First-principles data

hexagonal FeMoO₃ (space group P6₃/mmc); r2SCAN+U; net magnetization per magnetic atom after relaxation of the spin directions 0.00 μ_B
triclinic Ti₄O₇ (space group P1); r2SCAN+U; net magnetization per magnetic atom after relaxation of the spin directions 0.00 μ_B
cubic Cu₂Th₂O₇ (space group Fd3̄m); r2SCAN+U; net magnetization per magnetic atom after relaxation of the spin directions 0.00 μ_B
monoclinic KBa₂SrCrTiRu₂O₁₂ (space group P2₁/m); r²SCAN; net magnetization per magnetic atom after relaxation of the spin directions 0.00 μ_B
Cu2NiO3 (space group Pmmn); r2SCAN+U; net magnetization per magnetic atom after relaxation of the spin directions 0.00 μ_B
triclinic MnO(OH)·H₂O (space group P1); r2SCAN+U; net magnetization per magnetic atom after relaxation of the spin directions 0.00 μ_B
Sr3CaAl2Ru2O12 (space group P42/nnm); r²SCAN; net magnetization per magnetic atom after relaxation of the spin directions 0.00 μ_B
orthorhombic La₂Cu₃O₆ (space group Cmm2); r2SCAN+U+rVV10; net magnetization per magnetic atom after relaxation of the spin directions 0.00 μ_B
tetragonal In₂IrO₆ (space group P4₂/mnm); r²SCAN; net magnetization per magnetic atom after relaxation of the spin directions 0.00 μ_B
Cu2FeRh3O7 (space group R3m); r2SCAN+U; net magnetization per magnetic atom after relaxation of the spin directions 0.00 μ_B
monoclinic Ti₅ReO₁₂ (space group P2/c); r2SCAN+U; net magnetization per magnetic atom after relaxation of the spin directions 0.00 μ_B
triclinic TiV₃O₈ (space group P1); r2SCAN+U; net magnetization per magnetic atom after relaxation of the spin directions 1.00 μ_B
orthorhombic Ba₂Ru₂O₇ (space group Ima2); r²SCAN; net magnetization per magnetic atom after relaxation of the spin directions 0.00 μ_B
trigonal MnAl₂Te₄ (space group P3̄m1); r2SCAN+rVV10; net magnetization per magnetic atom after relaxation of the spin directions 0.00 μ_B
Ca4Ru3SbO14 (space group R-3m); r²SCAN; net magnetization per magnetic atom after relaxation of the spin directions 0.00 μ_B
monoclinic Ba₂CaCoFe₂F₁₄ (space group C2/c); r2SCAN+U; net magnetization per magnetic atom after relaxation of the spin directions 2.33 μ_B
cubic Y₂Tc₂O₇ (space group Fd3̄m); r²SCAN; net magnetization per magnetic atom after relaxation of the spin directions 0.00 μ_B
triclinic Na₄FeOsW₂O₁₂ (space group P1̄); r2SCAN+U; net magnetization per magnetic atom after relaxation of the spin directions 0.00 μ_B
Cu2MoO5 (space group C2/m); r2SCAN+U; net magnetization per magnetic atom after relaxation of the spin directions 0.00 μ_B
tetragonal RbCuMnSe₂ (space group I4̄m2); r²SCAN; net magnetization per magnetic atom after relaxation of the spin directions 0.00 μ_B
cubic Ba₃Y₂Ir₂O₁₂ (space group Pn3̄m); r²SCAN; net magnetization per magnetic atom after relaxation of the spin directions 0.00 μ_B
cubic K₄Sr₄PtTi₃Ru₄O₂₄ (space group P4̄3m); r²SCAN; net magnetization per magnetic atom after relaxation of the spin directions 1.50 μ_B
SrLaMnSbO6 (space group Pc); r2SCAN+U; net magnetization per magnetic atom after relaxation of the spin directions 0.00 μ_B
tetragonal Zn₂WO₄ (space group P4₁22); r2SCAN+U; net magnetization per magnetic atom after relaxation of the spin directions 0.00 μ_B